Computed values

At the HSE level, F-43m InP(100) on I-42d CdGeAs2(100), fit 3 (remark: not checked against measurements) shows a ΔE_v (InP relative to CdGeAs2) of -0.47 eV and a ΔE_c (InP relative to CdGeAs2) of 0.46 eV.
At the r2SCAN+rVV10 with HSE06 band edges level, the Mg2Si (111) [Fm-3m]/BeTe (110) [F-43m] interface shows a ΔE_v (Mg2Si relative to BeTe) of 1.10 eV and a ΔE_c (Mg2Si relative to BeTe) of -0.74 eV.
At the r2SCAN+rVV10 with HSE06 band edges level, P-4m2 InGaAs2(001) [zincblende (100)] on P63/mmc CuScO2(11-20) shows a ΔE_v (InGaAs2 relative to CuScO2) of 1.85 eV and a ΔE_c (InGaAs2 relative to CuScO2) of -1.25 eV.
According to r2SCAN+rVV10 with HSE06 band edges, the InTaO4 (110) [P2/c]/GdAlO3 (100) [Pnma] interface (remark: 4f levels left out) has a ΔE_v (InTaO4 relative to GdAlO3) of 0.55 eV and a ΔE_c (InTaO4 relative to GdAlO3) of -0.93 eV.
At the r2SCAN+rVV10 with HSE06 band edges level, P63/mmc WS2(0001) on I-42m Cu2CdSiTe4(103) shows a ΔE_v (WS2 relative to Cu2CdSiTe4) of -0.60 eV and a ΔE_c (WS2 relative to Cu2CdSiTe4) of -0.24 eV.
According to r2SCAN+rVV10 with HSE06 band edges, the InGaN2 (100) [Pmc2_1] [wurtzite (11-20)]/RbDyO2 (0001) [R-3m] interface (remark: 4f levels left out) has a ΔE_v (InGaN2 relative to RbDyO2) of -1.21 eV and a ΔE_c (InGaN2 relative to RbDyO2) of -4.66 eV.
According to r2SCAN+rVV10 with HSE06 band edges, the YScO3 (110) [Pnma]/Nb2O5 (100) [C2/c] interface has a ΔE_v (YScO3 relative to Nb2O5) of 0.76 eV and a ΔE_c (YScO3 relative to Nb2O5) of 2.96 eV.
According to r2SCAN+rVV10 with HSE06 band edges, the Cu2CdSiSe4 (010) [Pmn2_1]/BaZnOS (001) [Cmcm] interface has a ΔE_v (Cu2CdSiSe4 relative to BaZnOS) of -0.08 eV and a ΔE_c (Cu2CdSiSe4 relative to BaZnOS) of -1.88 eV.